We ran r2SCAN+U and HSE06 on Sr3LaMn2W2O12 in P1 (remark: signs depend on the cell's orientation) and found that its e11 coefficient is -0.04 C m⁻², its e12 coefficient is 0.08 C m⁻², its e13 coefficient is -0.01 C m⁻², its e14 coefficient is -0.10 C m⁻², its e15 coefficient is -0.07 C m⁻² and its e16 coefficient is -0.21 C m⁻².

We ran r2SCAN+U on Ba2FeHfO6 in Fm-3m (remark: has imaginary modes; without LO-TO splitting) and found that its highest-frequency Γ mode without LO–TO splitting is 715 cm^-1.